Computed values

crystal  symmetry  system  method  remark  isotropic ²³Na hyperfine coupling a [MHz]  axial ²³Na hyperfine coupling b (A∥ = a + 2b) [MHz]
alpha-Al2O3  R-3c  Na on Al's site, charge -1, spin 1/2, about C1 symmetry, nucleus: Na with 6 O at 2.04 to 2.25 Å, part of the defect, 2.1 Å from the atom with the most spin  r²SCAN on HSE06 geometries  the isotropic part lacks core polarization  -4.65  7.04